First-principles data

Within r2SCAN on r2SCAN+rVV10 geometries, a C atom (in CO2; bonded to 2 O, and to Si of the surface) of reacted CO2 (inserted into a surface Si-Si bond) on Si(100)-(2×1), with one F on each dimer atom (coverage 0.85 per nm²) (remark: other products may be lower; less sure, as electrons probably drifted into a level that the hole pulls down) is found to have a Bader charge of C with the core hole (hole charge included) of 0.28 e and an extra electrons in the adsorbate's Bader volumes with the core hole relative to the ground state (overestimate of charge transfer) of 0.54.
A C atom (bonded to 2 H, C and Al; C-C 1.54 Å, C-Al 1.95 Å) of intact adsorbed AlEt2Cl on silanol-terminated SiO2 (α-cristobalite, (101) face) with 4.9 single ≡Si–OH sites per nm² (coverage 0.61 per nm²) was studied in r2SCAN on r2SCAN+rVV10 geometries, where its ground-state QTAIM charge of C equals -0.68 e, its Bader charge of C with the core hole (hole charge included) equals -1.34 e and its extra electrons in the adsorbate's Bader volumes with the core hole relative to the ground state (overestimate of charge transfer) equals 0.06.
A C atom (in C9H24N3Zr; bonded to 3 H and C; one of 3 alike) of the adsorbed product of the step O-H* + Zr(NEtMe)4 → O-Zr(NEtMe)3* + HNEtMe on hydroxyl-terminated hexagonal La2O3(0001) with a surface OH density of 10.0 nm⁻² (coverage 0.83 per nm²) was studied in r2SCAN on r2SCAN+rVV10 geometries (remark: one of several forms of this termination; the surface is metastable, as it has a lower form; the product may have lower forms; a little less sure, as it converged slowly), where its Bader charge of C with the core hole (hole charge included) equals -1.07 e and its extra electrons in the adsorbate's Bader volumes with the core hole relative to the ground state (overestimate of charge transfer) equals 0.13.
Within r2SCAN on r2SCAN+rVV10 geometries, a C atom (bonded to 2 O and C, and to C of the surface) of intact adsorbed acetic acid on bare diamond(100), with symmetric dimers (2×1) (coverage 0.99 per nm²) (remark: a lower magnetic state wasn't used; at best metastable, as a reacted form is lower) is found to have a ground-state QTAIM charge of C of 1.00 e, a Bader charge of C with the core hole (hole charge included) of -0.02 e and an extra electrons in the adsorbate's Bader volumes with the core hole relative to the ground state (overestimate of charge transfer) of 0.64.
A C atom (in a molecule with no bond to the surface; bonded to 3 H and C; one of 2 alike) of intact adsorbed SiMe3(NEt2) on a-Al2O3 (7.2 OH/nm²) (coverage 0.90 per nm²) was studied in r2SCAN on r2SCAN+rVV10 geometries (remark: one small patch, and a learned potential made the glass; the surface is metastable, as it has a lower form), where its ground-state QTAIM charge of C equals -0.01 e, its Bader charge of C with the core hole (hole charge included) equals -1.11 e and its extra electrons in the adsorbate's Bader volumes with the core hole relative to the ground state (overestimate of charge transfer) equals 0.07.
A C atom (bonded to 3 H, and to 3 Mo of the surface) of intact adsorbed CH3 on bare (110)-oriented molybdenum surface (coverage 0.89 per nm²) was studied in r2SCAN on r2SCAN+rVV10 geometries, where its ground-state QTAIM charge of C equals -0.63 e, its Bader charge of C with the core hole (hole charge included) equals -1.28 e and its extra electrons in the adsorbate's Bader volumes with the core hole relative to the ground state (overestimate of charge transfer) equals 0.58.
Within r2SCAN on r2SCAN+rVV10 geometries, a C atom (bonded to 3 H and C; one of 2 alike) of intact adsorbed AlMe2(OiPr) on clean Ge(100)-p(2×2) with buckled dimers (coverage 0.78 per nm²) is found to have a ground-state QTAIM charge of C of 0.07 e, a Bader charge of C with the core hole (hole charge included) of -1.09 e, an extra electrons in the adsorbate's Bader volumes with the core hole relative to the ground state (overestimate of charge transfer) of 0.13 and an initial-state ΔBE(C 1s) range across like atoms (max − min) of 0.13 eV.
Within r2SCAN, a pair made of C-site S and Si-site Mg (S_C–Mg_Si) in 4H-silicon carbide [P63mc] (4H polytype, charge 0, on the Si site with 4 C at 1.88 to 1.89 Å and the C site with 4 Si at 1.89 Å, atom: C with 3 Si at 1.81 to 1.83 Å and 1 Mg at 2.03 Å, 2.0 Å from the defect) is found to have a C Bader charge q (ground state) of -2.75 e and a Bader charge difference Δq of C (defective minus pristine crystal) of -0.02 e.
Within r2SCAN on r2SCAN+rVV10 geometries, a C atom (in C5H5Co; bonded to H, 2 C and Co; one of 5 alike) of the adsorbed product of the step O-H* + CoCp2 → O-Co(C5H5)* + CpH on hydroxylated monoclinic HfO2(-111), with 2.3 terminal OH and 2.3 bridging OH per nm² (coverage 0.76 per nm²) (remark: the product may have lower forms) is found to have a ground-state QTAIM charge of C of -0.24 e and an initial-state ΔBE(C 1s) range across like atoms (max − min) of 0.12 eV.
Within r2SCAN on r2SCAN+rVV10 geometries, a C atom (in C3H8N; bonded to 3 H and C) of the adsorbed product of the step Zr(NEtMe)4 → Zr(NEtMe)3* + NEtMe* on bare TiN(100) (coverage 0.86 per nm²) (remark: the product may have lower forms) is found to have a ground-state QTAIM charge of C of 0.04 e.
A C atom (bonded to 2 O and C) of intact adsorbed EtCOOH on hydroxylated monoclinic ZrO2(-111), with 4.5 bridging OH per nm² (coverage 0.75 per nm²) was studied in r2SCAN on r2SCAN+rVV10 geometries (remark: at best metastable, as a reacted form is lower; a bond of the surface opens; less sure, as electrons probably drifted into a level that the hole pulls down), where its Bader charge of C with the core hole (hole charge included) equals 0.50 e and its extra electrons in the adsorbate's Bader volumes with the core hole relative to the ground state (overestimate of charge transfer) equals 0.24.
A C atom (bonded to 2 H, C and Al; C-C 1.54 Å, C-Al 1.97 Å; one of 2 alike) of intact adsorbed AlEt3 on β-Si3N4(0001) with 6.0 OH and 6.0 NH per nm² (coverage 0.67 per nm²) was studied in r2SCAN on r2SCAN+rVV10 geometries (remark: the surface is metastable, as it has a lower form), where its ground-state QTAIM charge of C equals -0.62 e, its Bader charge of C with the core hole (hole charge included) equals -1.30 e, its extra electrons in the adsorbate's Bader volumes with the core hole relative to the ground state (overestimate of charge transfer) equals 0.07 and its initial-state ΔBE(C 1s) range across like atoms (max − min) equals 0.18 eV.
A C atom (in C2H5Zn; bonded to 2 H, C and Zn) of reacted ZnEt2 (split into C2H5Zn (on Ta) and C2H5 (on Ta)) on bare (110)-oriented tantalum surface (coverage 0.81 per nm²) was studied in r2SCAN on r2SCAN+rVV10 geometries (remark: other products may be lower; a charge-transfer final state, so the main line may lie higher), where its Bader charge of C with the core hole (hole charge included) equals -1.13 e and its extra electrons in the adsorbate's Bader volumes with the core hole relative to the ground state (overestimate of charge transfer) equals 0.68.
A C atom (bonded to H and 2 C) of intact adsorbed 2,2,6,6-tetramethyl-3,5-heptanedione (enol) on bare (111)-oriented copper surface (coverage 0.67 per nm²) was studied in r2SCAN on r2SCAN+rVV10 geometries, where its ground-state QTAIM charge of C equals 0.06 e, its Bader charge of C with the core hole (hole charge included) equals -1.28 e and its extra electrons in the adsorbate's Bader volumes with the core hole relative to the ground state (overestimate of charge transfer) equals 0.62.
A C atom (in C3H9Si; bonded to 3 H and Si; one of 3 alike) of reacted SiHMe3 (split into C3H9Si (on O) and H (on Ga)) on β-Ga2O3 (010) surface without adsorbates (coverage 0.73 per nm²) was studied in r2SCAN on r2SCAN+rVV10 geometries (remark: the surface is metastable, as it has a lower form; other products may be lower), where its ground-state QTAIM charge of C equals -0.78 e, its Bader charge of C with the core hole (hole charge included) equals -1.41 e, its extra electrons in the adsorbate's Bader volumes with the core hole relative to the ground state (overestimate of charge transfer) equals 0.09 and its initial-state ΔBE(C 1s) range across like atoms (max − min) equals 0.30 eV.
Within r2SCAN on r2SCAN+rVV10 geometries, a C atom (bonded to 2 H, C and Zn; C-C 1.53 Å, C-Zn 1.97 Å) of intact adsorbed ZnEt2 on Ru(0001), with a quarter layer of O in hcp hollows (2×2) (coverage 0.57 per nm²) (remark: at best metastable, as a reacted form is lower) is found to have a ground-state QTAIM charge of C of -0.33 e, a Bader charge of C with the core hole (hole charge included) of -1.15 e and an extra electrons in the adsorbate's Bader volumes with the core hole relative to the ground state (overestimate of charge transfer) of 0.43.
A C atom (in C6H18N3Ti; bonded to 3 H and N; one of 6 alike) of the adsorbed product of the step Ti(NMe2)4 → Ti(NMe2)3* + NMe2* on bare Ni(111) (coverage 1.20 per nm²) was studied in r2SCAN on r2SCAN+rVV10 geometries (remark: the product may have lower forms), where its ground-state QTAIM charge of C equals 0.38 e and its initial-state ΔBE(C 1s) range across like atoms (max − min) equals 0.41 eV.
Within r2SCAN on r2SCAN+rVV10 geometries, a C atom (in C8H24N4Ta; bonded to 3 H and N; one of 8 alike) of the adsorbed product of the step O-H* + Ta(NMe2)5 → O-Ta(NMe2)4* + HNMe2 on amorphous Ta2O5 with 4.7 OH per nm² (coverage 0.79 per nm²) (remark: one small patch, and a learned potential made the glass; the surface is metastable, as it has a lower form; the product may have lower forms) is found to have a ground-state QTAIM charge of C of 0.33 e, a Bader charge of C with the core hole (hole charge included) of -0.76 e, an extra electrons in the adsorbate's Bader volumes with the core hole relative to the ground state (overestimate of charge transfer) of 0.10 and an initial-state ΔBE(C 1s) range across like atoms (max − min) of 0.65 eV.